First-principles data

| Formula | Theory | Remark | Result |
|---|---|---|---|
| I4̄2d AgInTe₂(001) with a P6₃mc CdS(101̄0) overlayer | r²SCAN+rVV10 with HSE06 band edges | - | valence band offset (CdS relative to AgInTe₂) -1.26 eV; conduction band offset (CdS relative to AgInTe₂) 0.132 eV |
| P3121 Te(10-10) on P-31m BaSb2O6(11-20) | r²SCAN+rVV10 with HSE06 band edges | - | valence band offset (Te relative to BaSb₂O₆) 3.56 eV; conduction band offset (Te relative to BaSb₂O₆) -0.892 eV |
| P2/c InTaO₄(010) with a P4₂/nmc HfO₂(001) overlayer | r²SCAN+rVV10 with HSE06 band edges | - | valence band offset (HfO₂ relative to InTaO₄) 0.221 eV; conduction band offset (HfO₂ relative to InTaO₄) 1.17 eV |
| Fddd Ag2SO4(001) on P63mc GaN(11-20) | r²SCAN+rVV10 with HSE06 band edges | - | valence band offset (Ag₂SO₄ relative to GaN) -0.318 eV; conduction band offset (Ag₂SO₄ relative to GaN) -0.354 eV |
| 4H SiC(101̄0) with a Pnma Ca₂Si(100) overlayer | r²SCAN+rVV10 with HSE06 band edges | - | valence band offset (Ca₂Si relative to SiC) 0.891 eV; conduction band offset (Ca₂Si relative to SiC) -1.57 eV |
| Pnnm FeAs₂(101) with a Fdd2 Sr₃As₄(110) overlayer, fit 2 | r²SCAN+rVV10 with HSE06 band edges | - | valence band offset (Sr₃As₄ relative to FeAs₂) -0.155 eV; conduction band offset (Sr₃As₄ relative to FeAs₂) -0.348 eV |
| Fd3̄m Ge(110) with a Fd3̄m Co₃O₄(110) overlayer, fit 2 | r²SCAN+rVV10 with HSE06 band edges | - | valence band offset (Co₃O₄ relative to Ge) -2.08 eV; conduction band offset (Co₃O₄ relative to Ge) 0.448 eV |
| Fd3̄m Ge(111) with a R3̄m Tl₂O(0001) overlayer | r²SCAN+rVV10 with HSE06 band edges | - | valence band offset (Tl₂O relative to Ge) -0.881 eV; conduction band offset (Tl₂O relative to Ge) -0.589 eV |
| Pmc2₁ InGaN₂(100) [wurtzite (11-20)] with a P4/nmm BiOI(001) overlayer | r²SCAN+rVV10 with HSE06 band edges | - | valence band offset (BiOI relative to InGaN₂) -2.03 eV; conduction band offset (BiOI relative to InGaN₂) -1.61 eV |
| P6₃/mmc BN(0001) with a P3̄m1 Cs₂PtC₂(101̄0) overlayer | r²SCAN+rVV10 with HSE06 band edges | - | valence band offset (Cs₂PtC₂ relative to BN) 4.69 eV; conduction band offset (Cs₂PtC₂ relative to BN) 0.685 eV |
| F4̄3m InP(110) with a P2/c ScTaO₄(110) overlayer | r²SCAN+rVV10 with HSE06 band edges | - | valence band offset (ScTaO₄ relative to InP) -2.86 eV; conduction band offset (ScTaO₄ relative to InP) 1.55 eV |
| Fm3̄m LaN(100) with a Fm3̄m SrO(100) overlayer, fit 2 | r²SCAN+rVV10 with HSE06 band edges | - | valence band offset (SrO relative to LaN) -2.37 eV; conduction band offset (SrO relative to LaN) 1.76 eV |
| P63mc InN(0001)A on R-3m KPrS2(0001) | r²SCAN+rVV10 with HSE06 band edges | 4f levels left out | valence band offset (InN relative to KPrS₂) 0.473 eV; conduction band offset (InN relative to KPrS₂) -1.92 eV |
| P6₃/mmc MoSe₂(0001) with an Ibam SiS₂(100) overlayer, fit 2 | r²SCAN+rVV10 with HSE06 band edges | - | valence band offset (SiS₂ relative to MoSe₂) -1.63 eV; conduction band offset (SiS₂ relative to MoSe₂) 0.842 eV |
| Pnma NdRhO3(011) on C2/m Ga2O3(100) | r²SCAN+rVV10 with HSE06 band edges | 4f levels left out | valence band offset (NdRhO₃ relative to Ga₂O₃) 2.27 eV; conduction band offset (NdRhO₃ relative to Ga₂O₃) 0.370 eV |
| Fd3̄m Ge(110) with a P2₁/c NdSe₂(100) overlayer, fit 2 | r²SCAN+rVV10 with HSE06 band edges | 4f levels left out | valence band offset (NdSe₂ relative to Ge) -0.483 eV; conduction band offset (NdSe₂ relative to Ge) -0.710 eV |
| P4₂/mnm SnO₂(100) with a Pbam Bi₂Al₄O₉(010) overlayer | r²SCAN+rVV10 with HSE06 band edges | - | valence band offset (Bi₂Al₄O₉ relative to SnO₂) 1.35 eV; conduction band offset (Bi₂Al₄O₉ relative to SnO₂) 2.36 eV |
| I-42d ZnGeAs2(100) on P4mm BaTiO3(100), fit 2 | r²SCAN+rVV10 with HSE06 band edges | - | valence band offset (ZnGeAs₂ relative to BaTiO₃) 2.75 eV; conduction band offset (ZnGeAs₂ relative to BaTiO₃) 0.491 eV |
| Pmc2₁ InGaN₂(010) [wurtzite (10-10)] with a P6₃/mmc WSe₂(0001) overlayer | r²SCAN+rVV10 with HSE06 band edges | - | valence band offset (WSe₂ relative to InGaN₂) 0.264 eV; conduction band offset (WSe₂ relative to InGaN₂) 0.0850 eV |
| Imma Zn₂SnO₄(001) [spinel (100)] with a Fm3̄m AgBr(110) overlayer | r²SCAN+rVV10 with HSE06 band edges | - | valence band offset (AgBr relative to Zn₂SnO₄) 1.41 eV; conduction band offset (AgBr relative to Zn₂SnO₄) 0.538 eV |
| Fm3̄m SrO(100) with an I4/mmm OsAl₂(001) overlayer | r²SCAN+rVV10 with HSE06 band edges | - | valence band offset (OsAl₂ relative to SrO) 3.60 eV; conduction band offset (OsAl₂ relative to SrO) -0.143 eV |
| I4/mmm Ca₄P₂O(001) with a P4₂/nmc HgI₂(001) overlayer | r²SCAN+rVV10 with HSE06 band edges | - | valence band offset (HgI₂ relative to Ca₄P₂O) -0.738 eV; conduction band offset (HgI₂ relative to Ca₄P₂O) -1.00 eV |
| R-3m Sb2Te3(0001) on R-3m YOF(0001) | r²SCAN+rVV10 with HSE06 band edges | - | valence band offset (Sb₂Te₃ relative to YOF) 2.75 eV; conduction band offset (Sb₂Te₃ relative to YOF) -3.70 eV |
| Fm3̄m BaS(100) with a P4/nmm CaHI(001) overlayer | r²SCAN+rVV10 with HSE06 band edges | - | valence band offset (CaHI relative to BaS) -1.69 eV; conduction band offset (CaHI relative to BaS) -0.836 eV |